DFT results

intermetallic Ba₂AgAl₇ in #115 was studied in DFT-r2SCAN, where its absorption of a small sphere in water (400 to 700 nm) equals 12 μm²/μm³ and its absorption of a small sphere in water (700 to 1350 nm) equals 5.4 μm²/μm³.

Within DFT-r2SCAN, calcium thallium nitride (Ca₂Tl₂N) in #164 is found to have an absorption of a small sphere in water (400 to 700 nm) of 19 μm²/μm³ and an absorption of a small sphere in water (700 to 1350 nm) of 4.0 μm²/μm³.

intermetallic Ba₆AgAu₅ in #71 was studied in DFT-r2SCAN, where its absorption of a small sphere in water (400 to 700 nm) equals 33 μm²/μm³ and its absorption of a small sphere in water (700 to 1350 nm) equals 16 μm²/μm³.

Within DFT-r2SCAN, intermetallic NbCuAl in #107 is found to have an absorption of a small sphere in water (400 to 700 nm) of 11 μm²/μm³ and an absorption of a small sphere in water (700 to 1350 nm) of 4.5 μm²/μm³.

Within r²SCAN+rVV10, BaTeSe2 in C222 is found to have an absorption of a small sphere in water (400 to 700 nm) of 17 μm²/μm³ and an absorption of a small sphere in water (700 to 1350 nm) of 7.4 μm²/μm³.

Within DFT-r2SCAN, sodium yttrium nickel hydride (NaYNiH₆) in #216 is found to have an absorption of a small sphere in water (400 to 700 nm) of 20 μm²/μm³ and an absorption of a small sphere in water (700 to 1350 nm) of 7.2 μm²/μm³.

yttrium palladium zinc germanide (YPdZnGe₂) in #119 was studied in DFT-r2SCAN, where its absorption of a small sphere in water (400 to 700 nm) equals 15 μm²/μm³ and its absorption of a small sphere in water (700 to 1350 nm) equals 4.9 μm²/μm³.

Within DFT-r2SCAN, intermetallic Y₃Rh₃Zn in #63 is found to have an absorption of a small sphere in water (400 to 700 nm) of 15 μm²/μm³ and an absorption of a small sphere in water (700 to 1350 nm) of 5.2 μm²/μm³.

Within DFT-r2SCAN, ordered Ba₀.₂₅Sr₀.₇₅Al₂ in #156 is found to have an absorption of a small sphere in water (400 to 700 nm) of 17 μm²/μm³ and an absorption of a small sphere in water (700 to 1350 nm) of 5.2 μm²/μm³.

titanium palladium phosphide (TiPdP) in #189 was studied in DFT-r2SCAN, where its absorption of a small sphere in water (400 to 700 nm) equals 13 μm²/μm³ and its absorption of a small sphere in water (700 to 1350 nm) equals 4.6 μm²/μm³.

Within DFT-r2SCAN, lanthanum nickel nitride (La₃NiN) in #62 is found to have an absorption of a small sphere in water (400 to 700 nm) of 21 μm²/μm³ and an absorption of a small sphere in water (700 to 1350 nm) of 6.9 μm²/μm³.

Within DFT-r2SCAN, intermetallic MgIr₄ in #87 is found to have an absorption of a small sphere in water (400 to 700 nm) of 7.1 μm²/μm³ and an absorption of a small sphere in water (700 to 1350 nm) of 2.3 μm²/μm³.

Ti4PdAu in P4/mmm was studied in DFT-r2SCAN, where its absorption of a small sphere in water (400 to 700 nm) equals 15 μm²/μm³ and its absorption of a small sphere in water (700 to 1350 nm) equals 4.0 μm²/μm³.

Within DFT-r2SCAN, scandium chromium boride (ScCr₂B₂) in #139 is found to have an absorption of a small sphere in water (400 to 700 nm) of 9.5 μm²/μm³ and an absorption of a small sphere in water (700 to 1350 nm) of 4.0 μm²/μm³.

titanium palladium carbide (Ti₃PdC₂) in #194 was studied in DFT-r2SCAN, where its absorption of a small sphere in water (400 to 700 nm) equals 14 μm²/μm³ and its absorption of a small sphere in water (700 to 1350 nm) equals 5.6 μm²/μm³.

fcc Nd in Fm-3m was studied in DFT-r2SCAN, where its absorption of a small sphere in water (400 to 700 nm) equals 17 μm²/μm³ and its absorption of a small sphere in water (700 to 1350 nm) equals 3.9 μm²/μm³.